| Crystal | Case | Functional | Remark | Energy required to remove the adatom from the surface to vacuum as a free atom [eV] |
|---|---|---|---|---|
| isolated Zn adatom on clean wurtzite ZnO(101̄0) | prior to any reaction with the substrate | HSE06+D3(BJ)//r2SCAN+rVV10 | the same calculation in r2SCAN+rVV10 missed its lab check | 0.93 |
| single Pd adatom on uncoated RuAl(110) | prior to any reaction with the substrate | DFT (PBEsol) | the same calculation in r2SCAN+rVV10 missed its lab check | 4.29 |
| single In atom adsorbed on monolayer 1T-PtSe₂ | prior to any reaction with the substrate | rev-vdW-DF2 | the same calculation in r2SCAN+rVV10 missed its lab check | 1.82 |
| a single Pt adatom on θ-TaN(0001), with a full layer of NH in the places of the next N | unreacted with the surface | DFT (PBEsol) | the same calculation in r2SCAN+rVV10 missed its lab check; the program warned about an electronic state; an idealized termination | 2.27 |